First-principles data

NiSn2F6 [P-3] by PBEsol → elastic constant C33 21.26 GPa, elastic constant C44 10.83 GPa, max. atomic spin moment ms 1.655 μ_B, Hill-averaged Poisson ratio 0.214, longitudinal sound speed in the polycrystalline material 2.901 km s⁻¹, transverse acoustic velocity vT in polycrystalline form 1.750 km s⁻¹
RhLiRb2Br6 [P-3m1] by SevenNet-l3i5+D3(BJ) (machine-learned potential) → heat of formation -1.43 eV/atom
RhFe5, (100) thin film, thickness ~13 Å, Os replacing the outermost Fe atoms by PBEsol → total magnetic moment per atom 1.57 Bohr magnetons per atom
InCu2BS4 [I-4] by BEEF-vdW → calculated largest Eg near the Fermi energy 1.315 eV, calculated energy gap between occupied and unoccupied states 1.315 eV
Ga8Te3S5 [P1], Br dopant on a S site (site 4 of 5), 1 out of 10 by HSE06+D3(BJ) (remark: doubtful) → ΔE_sub 1.44 eV
Al3RhIr2Hf3 [P-62m] by r2SCAN → electronic density of states near the Fermi level (within about 0.2 eV) 0.445 states/eV per atom
Mg2GeO4 [Fddd], (001) surface, 8.1 Å film by vdW-DF2 (remark: doubtful: it includes the strain energy of another functional's geometry) → surface energy 1.11 J m⁻²
NbTaTl4Rb2Se8 [P-42m] by SCAN (remark: doubtful: it includes the strain energy of another functional's geometry) → energy of mixing ΔE_mix (reference states: RbTl2NbSe4 and RbTl2TaSe4, both in space group I-42m) 0.034 meV per atom
Ca2SrO3 [P-3m1], Se dopant on an O site (next to 3 Ca and 3 Sr), 1 out of 12 by r2SCAN → lattice parameter along the a axis 3.560 Å, lattice constant c 8.747 Å, doped-site bond distance d_avg, averaged over the 6 nearest neighbours 2.720 Å, change in cell volume per atom 6.754 %
Ru3Rh [P-6m2], Ag substituting for Ru (site 3 of 5), 11.1% Ag by PBEsol → electronic density of states near the Fermi level (within about 0.4 eV) 0.940 states/eV per atom
IrPt3 [Pm-3m], neutral Ir vacancy, 32-atom cell by r2SCAN → avg. 1NN radial relaxation around the defect (+ outward, − inward) -0.025 Å, maximum change in position of a host atom 0.025 Å
Sn2Ge3C (100) surface [Imm2], 9.7 Å thick by HSE06 (remark: doubtful: it includes the strain energy of another functional's geometry) → surface energy 0.54 J m⁻²